With HSE06, we obtain for potassium silver manganese bromide (K₃AgMn₂Br₈) in P3̄m1 a calculated lowest direct bandgap of 3.70 eV.

Calculations on C₁₃H₁₁Cl₂N in P1̄ with HSE06 yield a calculated lowest direct bandgap of 3.86 eV and a calculated Eg^SOC of 3.83 eV.

With HSE06, we obtain for manganese gallium chromium selenide (Mn₂GaCr₃Se₈) in R3̄m a calculated lowest direct bandgap of 1.06 eV.

Calculations on strontium zirconium vanadium oxide (Sr₂ZrVO₆) in P1̄ with HSE06 yield a calculated lowest direct bandgap of 2.37 eV.